Calculated properties

| Crystal | Symmetry | Case | experimental value | Method | Remark | E_vac − E_CBM [eV] |
|---|---|---|---|---|---|---|
| hexagonal lanthanum oxide | - | (0001) facet, film thickness 12.1 Å | La2O3 (P-3m1): electron affinity 1.9 eV | DFT-PBEsol | - | 1.5 |
| Ga₄SeS₃ | #8 | isolated sheet, 1-layer slab | - | HSE03 | doubtful | 3.4 |